Computed values

ωB97X-D3(BJ) predicts that gaseous PhPO3H2⁻ (doublet, anion of: phenylphosphonic acid) (remark: the ion is at best metastable) has an energy of zero-point vibrations of 3.321 eV.
ωB97X-D3(BJ) predicts that gaseous TiClBr2⁻ (triplet, anion of: dibromochlorotitanium) has an energy of zero-point vibrations of 0.068 eV.